Computed values

| Formula | Space group | Case | Theory | Remark | Result |
|---|---|---|---|---|---|
| amorphous InGaZnO4 with a low mass density of 5.53 g cm⁻³ | - | O atom (bonded to 1 In and 2 Ga; 3.61 Å from the defect) at interstitial H (charge +1; as a hydroxyl; nearest metals Zn at 2.4 Å, Ga at 2.5 Å, Ga at 2.5 Å, In at 2.6 Å and In at 3.0 Å) | DFT (r2SCAN) | not checked against measurements; a learned potential made the glass; without the cell's charged background, about 0.2 eV higher per unit of positive charge; with the core hole its sign may differ | initial-state O 1s core-level shift (CLS) from the mean O binding energy in the defect-free film 0.64 eV; O 1s BE shift (initial state only, same atom, defective minus pristine) 0.16 eV |
| a-Na2Si2O5 | - | reaction Si-O + H2O → Si-OH + H-O of one molecule with one Si-O bond, minimum over the sampled bonds of this type | r2SCAN+rVV10 | this method missed its lab check on reaction energies; a learned potential made the glass; the search is unsure in glasses with a metal | E(product) − E(empty glass) − E(free molecule) -1.45 eV |
| aqueous-phase scission of the gallium–arsenic bond in Ga(OH)2(H2O)-AsH2 (a molecular model for GaAs) by HCl | - | microsolvated by 3 additional H2O, c(preassociated etchant) = 1 mol/L, direct path without an adduct | PBE0-D3(BJ)/SMD//B3LYP-D4 | this method missed its lab check; a lower path may exist; the metal has fewer neighbors than in many solids, so may react far more easily than its film; the metal may hold too few waters; ωB97M-V's barriers on metals are below measured ones | ΔG‡ at 25 °C (maximum rise in G from the reactants or any prior on- or off-path minimum) 80.7 kJ mol⁻¹; log₁₀(k_TST/s⁻¹) per bond (25 °C, [preassociated etchant] = 1 M) -1.3 |
| amorphous In-Ga-Zn oxide (In:Ga:Zn = 4:1:1) | - | O atom (bonded to 2 In, 1 Ga and 1 Zn; 3.37 Å from the defect) at interstitial H (charge -1; as a hydroxyl; nearest metals In at 2.4 Å, Zn at 2.6 Å, In at 2.8 Å, In at 2.8 Å and In at 3.1 Å) | DFT (r2SCAN) | not checked against measurements; a learned potential made the glass; metals trap two of the electrons, and in HSE06 such forms are almost never as stable as charge +1; includes a lasting rearrangement of the glass; without the cell's charged background, about 0.2 eV higher per unit of positive charge; with the core hole its sign may differ | initial-state O 1s core-level shift (CLS) from the mean O binding energy in the defect-free film -0.05 eV; O 1s BE shift (initial state only, same atom, defective minus pristine) -0.03 eV |
| dissociation of adsorbed Zn(C2H5) into adsorbed Zn and C2H5 on the Mo(110) surface | - | - | harmonic transition-state theory on optB88-vdW//rev-vdW-DF2 | the same calculation in rev-vdW-DF2 missed its lab check on barriers | log10 k_fwd (s⁻¹) at 200 °C 9.6; log10 k_fwd (s⁻¹) at 300 °C 9.9; log10 k_fwd (s⁻¹) at 400 °C 10.2; base-10 logarithm of the per-site reverse rate constant in s⁻¹ at 300 °C and unit coverages 5.3 |
| wz-GaN with a cation-site Nd concentration of 16.7% | - | zero stress, one Ga40Nd8N48 special quasirandom structure (SQS), single-domain | DFT (r2SCAN) | not checked against measurements | C11 271 GPa; C12 124 GPa; C13 104 GPa; C33 288 GPa; C44 70 GPa |
| P on In's site near the interface of Al2O3 on In-terminated InP(001) | - | 0.9 Å into the InP from interface 1, the upper cation-terminated (001) face of InP against Al2O3, at a site bonded to 3 O + 2 P | DFT (r2SCAN) | one site in one model; a charge may be bound only by the small cell; the same calculation in HSE06 missed its lab check | effective electron correlation energy, U_eff, of the defect in charge state -1 -0.19 eV |
| a-Si3N4 surface bearing 4.3 NH2 groups and 4.3 NH groups per nm² | - | reaction benzotriazole → C6H4N3* + H* (by N-H scission, opening one of the surface's Si-N bonds), A = 1.16 nm², P = 10 Pa | transition-state theory on optB88-vdW//r2SCAN+rVV10 | r2SCAN+rVV10 missed its lab check on sticking probabilities; its edge-sharing tetrahedra may be unusually reactive; one patch of a glass that a learned potential made; the slab has a lower form; with estimated vibrations | log10 of the forward rate constant from the adsorbed state (s⁻¹) at 250 °C 8.6 |
| the gas-phase reaction GaCl2(NHtBu) → GaCl2(NH2) + Me2C=CH2 | - | - | transition-state theory on ωB97M-V//PBE0-D3(BJ) | not checked against measurements | log10(k∞/s⁻¹) at 200 °C -18.9; log10(k∞/s⁻¹) at 300 °C -13.2; log10(k∞/s⁻¹) at 400 °C -9.2 |
| cubic W | Im-3m | substitutional Zr atom | RPBE + defect scattering theory | spin-orbit coupling would change it | dilute-limit defect resistivity per at.% 1.72 μΩ cm per at.% |
| a-Ta2O5 with an OH site density of 4.7 sites/nm² | - | bis(ethylcyclopentadienyl)ruthenium adsorbed on a full inhibitor layer of ethanol (bound by EtOH + OH* → C2H5O* + H2O; 4.7 per nm²), less one molecule per cell,, 1.27 nm² supercell | optB88-vdW//r2SCAN+rVV10 | not checked against measurements; one patch of a glass that a learned potential made; the slab has a lower form | energy of molecular adsorption, with negative values meaning bound -1.06 eV |
| first transition state in the aqueous cleavage of the Ge-Ge bond of Ge(GeH3)(OH)2-GeH3 (a cluster model of germanium) by water (helped by ethylenediamine) | - | 3 further explicit waters, etchant at 1 mol/L, associative path; at this point: Ge-O forms and H transfer | ωB97M-V/SMD//B3LYP-D4 | - | Ge-Ge Wiberg bond order (bond to the leaving group) 0.93; IAO atomic charge at the Ge centre 0.90 e; leaving Ge atom charge (IAO) 0.26 e; Wiberg bond index of the forming Ge–O bond 0.32 |
| the transition state of the gas-phase ligand exchange Si(OCH3)4 + Al(CH3)3 → Si(CH3)(OCH3)3 + Al(CH3O)(CH3)2 | - | singlet path | ωB97X-D3(BJ) | - | forming Al–O bond length 1.82 Å; Mayer bond order (MBO) of the Al–O bond being formed 0.60 |
| elementary step cyclo[CH(O)CHCH2CHCHCH]* → cyclo[CCH(O)CHCHCHCH2]* + H* on the Rh(211) surface | - | - | optB88-vdW//rev-vdW-DF2 | the same calculation in rev-vdW-DF2 missed its lab check | Ea from the adsorbed reactant 0.60 eV |
| bare Co(0001) surface | - | surface Co atom (bonded to H and 9 Co, and to Si of the adsorbate; 0.1 Å above the adsorbate-free surface's top heavy atom; one of 3 alike) beside reacted SiH3(NiPr2) (split into C6H15NSi (on Co) and 2 × H (on Co)), adsorbed at an areal density of 1.19/nm² | r2SCAN on r2SCAN+rVV10 geometries | other products may be lower | Co Bader charge (ground state) -0.17 e; net Bader charge of the core-ionized cobalt atom, core-hole charge included -0.20 e; m_spin at the Co site (ground state) 1.36 μ_B; spin moment on the cobalt atom in the core-hole final state 0.24 μ_B; full span of initial-state Co 2p3/2 XPS shifts within the set of like atoms (highest − lowest) 0.08 eV |
| rhombohedral CsGa7 | R-3m | r2SCAN-optimized geometry | HSE06 + Boltzmann transport with a constant mean free path | not checked against measurements | transverse orbital magnetoresistance Δρ/ρ at Bλ = 100 T nm (averaged over three axes) 2.5 %; transverse orbital magnetoresistance Δρ/ρ at Bλ = 1000 T nm (averaged over three axes) 82 %; orbital magnetoresistance with field parallel to current (average of three axes, B times mean free path = 100 T nm) 1.1 %; orbital magnetoresistance with field parallel to current (average of three axes, B times mean free path = 1000 T nm) 18 % |